Task: estimate the r²SCAN on r²SCAN+rVV10 geometries result for reacted O2 (turned into CH3O2 (with CH3 from the slab, on Si)) on trimethylsilylated α-cristobalite SiO2(101) (2.4 OSiMe3/nm², 2.4 OH/nm²) (θ = 0.61 nm⁻²) (remark: one of several forms of this termination; other products may be lower).
Answer: adsorbate-induced VL shift vs. the surface before adsorption -0.10 eV